Computed values

Task: estimate the HSE result for a Si dangling bond (backed by three Si, a centre of the Pb family) with N in place of the Si near the interface of SiO2 on Si0.75Ge0.25(110) coherently strained to Si (in the Si0.75Ge0.25, 1.0 Å away from interface 1) (remark: one site in one model; shallow levels aren't counted).
Answer: charge state with the lowest formation energy at every Fermi level in the Si0.75Ge0.25 gap 0.00 e